Simulation summary

adjacent Hf_Mo–O_S complex in free-standing monolayer 2H-MoS2 by rev-vdW-DF2 (remark: a lower bound, as the guest's own compounds aren't counted; not checked against measurements) -> Mo-rich formation energy of the neutral defect, with Hf and O chemical potentials set by hcp Hf and gaseous O2 -3.41 eV, S-rich formation energy of the neutral defect, with Hf and O chemical potentials set by hcp Hf and gaseous O2 -4.75 eV